Computed values

| Crystal | System | Functional | Remark | Result |
|---|---|---|---|---|
| clean (100) surface of TiN | reaction [C6H13S]* + Mo(CO)6 → [C6H13S]Mo(CO)5* + CO at a full inhibitor layer of hexanethiol (bound by HexSH → C6H13S* + ½ H2; 5.6 per nm²), less one molecule per cell,, simulation cell cross-section 1.78 nm² | rev-vdW-DF2//r²SCAN+rVV10 | not checked against measurements; other bonds change too | energy of the adsorbed products relative to the separated reactants 2.47 eV; overall reaction energy, separated reactants to separated products 2.00 eV |
| amorphous SiO2 with 4.1 OH/nm² | reaction O-H* + HfCl4 → O-HfCl3* + HCl at a full inhibitor layer of phenylphosphonic acid (bound by PhPO3H2 + OH* → PC6H6O3* + H2O; 3.4 per nm²), simulation cell cross-section 1.45 nm² | r²SCAN+rVV10 | not checked against measurements; a surface atom is drawn up, over an unknown barrier; one patch of a glass that a learned potential made; the slab has a lower form | overall reaction energy, separated reactants to separated products -0.54 eV |
| adsorbate-free amorphous Al2O3 | reaction Ru(dmbd)(CO)3 → Ru(dmbd)(CO)2* + CO (Ru(dmbd)(CO)3 = tricarbonyl(2,3-dimethylbutadiene)ruthenium), simulation cell cross-section 1.11 nm² | rev-vdW-DF2//r²SCAN+rVV10 | not checked against measurements; one patch of a glass that a learned potential made | energy of the adsorbed products relative to the separated reactants -0.06 eV; overall reaction energy, separated reactants to separated products 0.26 eV |
| Ru(0001)-(2×2)-O (0.25 ML, hcp sites) | reaction [C4H9S]* + MoO2Cl2 → Cl* + [C4H9S]MoO2Cl at a full inhibitor layer of butanethiol (bound by BuSH → C4H9S* + ½ H2; 5.7 per nm²), less one molecule per cell,, simulation cell cross-section 1.76 nm² | rev-vdW-DF2//r²SCAN+rVV10 | not checked against measurements; the reference layer relaxed to a lower form | energy of the adsorbed products relative to the separated reactants -0.16 eV; overall reaction energy, separated reactants to separated products 1.16 eV |
| 2×1 reconstruction of Si(100) with one NH2 and one H coadsorbed on each dimer and NH2 at the same end of every dimer in a row | reaction Mo(CO)6 → Mo(CO)5* + CO, simulation cell cross-section 1.18 nm² | optB88-vdW//r²SCAN+rVV10 | not checked against measurements | energy of the adsorbed products relative to the separated reactants -0.01 eV; overall reaction energy, separated reactants to separated products 0.17 eV; reaction energy for desorption of the gaseous product 0.19 eV |
| amorphous InGaZnO4 with 6.9 OH/nm² | reaction O-H* + MoF6 → O-MoF5* + HF (with that O pulled off the surface in the product's settled form), simulation cell cross-section 1.16 nm² | optB88-vdW//r²SCAN+rVV10 | not checked against measurements; one patch of a glass that a learned potential made; other bonds change too; the slab has a lower form | energy of the adsorbed products relative to the separated reactants -1.53 eV; overall reaction energy, separated reactants to separated products -0.59 eV; reaction energy for desorption of the gaseous product 0.93 eV |
| hydroxylated monoclinic HfO2(-111) surface with 2.3 terminal and 2.3 bridging OH groups per nm² | reaction O-H* + RuCp2 → O-Ru(C5H5)* + CpH (RuCp2 = bis(cyclopentadienyl)ruthenium), simulation cell cross-section 1.31 nm² | optB88-vdW//r²SCAN+rVV10 | not checked against measurements; the reference surface relaxed to a lower form | energy of the adsorbed products relative to the separated reactants 0.41 eV; overall reaction energy, separated reactants to separated products 1.86 eV; net reaction energy with reactants and products at infinite separation and the surface annealed 0.69 eV; reaction energy for desorption of the gaseous product 1.45 eV |
| β-Si3N4(0001) with 6.0 Cl and 6.0 NH per nm² | reaction HfCl4 → HfCl4 (which only trades Cl with the surface, and is left with no bond to it), 1.50 nm² cell | rev-vdW-DF2//r²SCAN+rVV10 | not checked against measurements; a product has no bond to the surface, and might desorb | energy of the adsorbed products relative to the separated reactants -0.28 eV |
| bare tungsten(110) | reaction MoCl5 → MoCl5* (between the inhibitors) at a full inhibitor layer of 1-octanethiol (bound by OctSH → C8H17S* + ½ H2; 6.1 per nm²), less one molecule per cell,, simulation cell cross-section 1.48 nm² | optB88-vdW//r²SCAN+rVV10 | not checked against measurements; the inhibitors move aside, over an unknown barrier | energy of the adsorbed products relative to the separated reactants -3.49 eV |
| OH-passivated 4H-SiC(0001) (one Si–OH bond per topmost Si) | reaction O-H* + Hf(NEtMe)4 → O-Hf(NEtMe)3* + HNEtMe (Hf(NEtMe)4 = tetrakis(ethylmethylamido)hafnium), simulation cell cross-section 1.80 nm² | optB88-vdW//r²SCAN+rVV10 | not checked against measurements; on the hexagonally stacked one of this polytype's two terraces; the gaseous product is hardly bound there | energy of the adsorbed products relative to the separated reactants -1.59 eV |
| rutile SnO2(110) terminated by 4.7 terminal and 4.7 bridging OH groups per nm² | reaction O-H* + MoF6 → O-MoF5* + HF, simulation cell cross-section 1.29 nm² | HSE06-D3(BJ)//r²SCAN+rVV10 | not checked against measurements; sensitive to the slab's thickness | net reaction energy with reactants and products at infinite separation and the surface annealed -0.64 eV |
| bare copper(100) | reaction [C4H9S]* + HfCl4 → Cl* + [C4H9S]HfCl3 at a full inhibitor layer of butanethiol (bound by BuSH → C4H9S* + ½ H2; 5.9 per nm²), simulation cell cross-section 1.01 nm² | rev-vdW-DF2//r²SCAN+rVV10 | not checked against measurements | overall reaction energy, separated reactants to separated products 0.67 eV |
| bare platinum(111) | reaction MoCl5 → MoCl4* + Cl* at a full inhibitor layer of butanal (bound by butanal → C4H7O* + ½ H2; 5.4 per nm²), simulation cell cross-section 1.67 nm² | rev-vdW-DF2//r²SCAN+rVV10 | not checked against measurements; a product has no bond to the surface, and might desorb; the inhibitors move aside, over an unknown barrier; the reference layer relaxed to a lower form | energy of the adsorbed products relative to the separated reactants -0.01 eV |
| bare cubic TaN(100), distorted | reaction MoO2Cl2 → MoO2Cl* + Cl* at a full inhibitor layer of (dimethylamino)trimethylsilane (bound by SiMe3(NMe2) → SiC5H14N* + ½ H2; 1.9 per nm²), 1.54 nm² cell | rev-vdW-DF2//r²SCAN+rVV10 | not checked against measurements; its electronic state is in doubt; the ideal slab's distortion is peculiar to this cell | energy of the adsorbed products relative to the separated reactants -5.12 eV |
| amorphous MoO3 with 4.1 OH per nm² (a model of molybdenum's native oxide) | reaction Ru(tmm)(CO)3 → Ru(tmm)(CO)2* + CO (Ru(tmm)(CO)3 = tricarbonyl(trimethylenemethane)ruthenium) at a full inhibitor layer of aniline (bound by aniline + OH* → C6H6N* + H2O; 2.7 per nm²), less one molecule per cell,, 1.46 nm² cell | HSE06-D3(BJ)//r²SCAN+rVV10 | not checked against measurements; a structure isn't fully relaxed; one patch of a glass that a learned potential made | energy of the adsorbed products relative to the separated reactants 0.31 eV; overall reaction energy, separated reactants to separated products 0.57 eV |
| wurtzite CoO(0001) with 5.7 bridging OH per nm² (a model of native cobalt oxide) | reaction O-H* + Ru(tmm)(CO)3 → O-Ru(CO)3(tmm·H)* (Ru(tmm)(CO)3 = tricarbonyl(trimethylenemethane)ruthenium) at a full inhibitor layer of ethanol (bound by EtOH + OH* → C2H5O* + H2O; 5.7 per nm²), less one molecule per cell,, simulation cell cross-section 1.40 nm² | rev-vdW-DF2//r²SCAN+rVV10 | not checked against measurements; a product has no bond to the surface, and might desorb; a surface atom is drawn up, over an unknown barrier; other bonds change too; this method nearly closes the oxide's gap | energy of the adsorbed products relative to the separated reactants 1.29 eV |
| Cu2O(100) with 5.6 bridging OH per nm² (a model of copper's native oxide), carrying the product of O-H* + RuCpEt(CO)2 → O-RuEt(CO)2* + CpH | reaction RuEt(CO)2* + H2 → RuH(CO)2* + C2H6, simulation cell cross-section 1.43 nm² | HSE06-D3(BJ)//r²SCAN+rVV10 | not checked against measurements; its electronic state is in doubt; the path was followed in a higher electronic state; the precursor's own reaction is doubtful | energy of the adsorbed products relative to the separated reactants 0.11 eV; reaction energy for desorption of the gaseous product 0.36 eV |
| amorphous WO3 with 4.1 OH per nm² (a model of tungsten's native oxide), carrying the product of Ru(PhEt)(Et-chd) → Ru(PhEt)* + Et-chd | reaction Ru(PhEt)* + H2 → Ru(H2)* + PhEt, simulation cell cross-section 1.46 nm² | HSE06-D3(BJ)//r²SCAN+rVV10 | not checked against measurements; its electronic state is in doubt; one patch of a glass that a learned potential made; the precursor's own reaction is doubtful | overall reaction energy, separated reactants to separated products 2.25 eV |
| bare Mo(110) | reaction C6H5* + H2 → C6H6 + H* at a full inhibitor layer of C6H6 (bound by C6H6 → C6H5* + ½ H2; 2.6 per nm²), 1.54 nm² cell | optB88-vdW//r²SCAN+rVV10 | r2SCAN+rVV10 missed its lab check on layers' densities and losses | energy of the adsorbed products relative to the separated reactants -1.00 eV; overall reaction energy, separated reactants to separated products 0.83 eV; net reaction energy with reactants and products at infinite separation and the surface annealed 0.72 eV; reaction energy for desorption of the gaseous product 1.83 eV |
| disordered RuO2 adlayer on Ru(0001) with surface OH coverage of 3.8 per nm² (model of native RuOx on Ru) | reaction Mo(NtBu)2(NMe2)2 → C12H29MoN4* + H* (by C-H scission; Mo(NtBu)2(NMe2)2 = bis(tert-butylimido)bis(dimethylamido)molybdenum), simulation cell cross-section 1.57 nm² | optB88-vdW//r²SCAN+rVV10 | not checked against measurements; its electronic state is in doubt; one patch of a glass that a learned potential made | ΔE, separated reactants → adsorbed products, annealed surface -2.63 eV |
| bare Ta(110) | reaction Hf(NMe2)4 → HfC6H18N3* + C2H5N* + H* (in which further bonds part too; Hf(NMe2)4 = tetrakis(dimethylamido)hafnium), 1.23 nm² cell | rev-vdW-DF2//r²SCAN+rVV10 | not checked against measurements | energy of the adsorbed products relative to the separated reactants -4.50 eV |
| amorphous TiO2 (4.1 OH per nm²) with Mo(NMe2)4 chemisorbed at a surface O-H site as O-Mo(NMe2)3* after loss of one dimethylamine molecule | reaction Mo(NMe2)3* + H2 → MoH(NMe2)2* + HNMe2, simulation cell cross-section 1.46 nm² | optB88-vdW//r²SCAN+rVV10 | not checked against measurements; one patch of a glass that a learned potential made; the precursor's own reaction is doubtful | energy of the adsorbed products relative to the separated reactants 0.03 eV; net reaction energy with reactants and products at infinite separation and the surface annealed 1.08 eV |
| bare cobalt(0001) | reaction Si(nPr)(OMe)3 → Si(nPr)(OMe)2* + OMe* (Si(nPr)(OMe)3 = trimethoxy(propyl)silane), simulation cell cross-section 1.47 nm² | rev-vdW-DF2//r²SCAN+rVV10 | not checked against measurements | ΔE, separated reactants → adsorbed products, annealed surface -1.19 eV |
| hydroxylated hexagonal La2O3(0001), with 10.0 OH per nm² | reaction [C4H9S]* + HfCl4 → Cl* + [C4H9S]HfCl3 at a full inhibitor layer of butanethiol (bound by BuSH + OH* → C4H9S* + H2O; 5.8 per nm²), 1.20 nm² cell | optB88-vdW//r²SCAN+rVV10 | not checked against measurements; other bonds change too; the slab has a lower form; the surface has many forms, and lower ones may exist | energy of the adsorbed products relative to the separated reactants 1.96 eV; overall reaction energy, separated reactants to separated products 0.18 eV |
| bare NiSi(010), in the setting Pnma, whose b is the shortest axis | reaction Hf(NMe2)4 → C8H23HfN4* + H* (by C-H scission; Hf(NMe2)4 = tetrakis(dimethylamido)hafnium) at a full inhibitor layer of butanethiol (bound by BuSH → C4H9S* + H*; 4.4 per nm²), less one molecule per cell,, 1.13 nm² cell | r²SCAN+rVV10 | not checked against measurements; a product has no bond to the surface, and might desorb; the inhibitors move aside, over an unknown barrier; the reference layer relaxed to a lower form; the slab has a lower form | energy of the adsorbed products relative to the separated reactants 0.78 eV |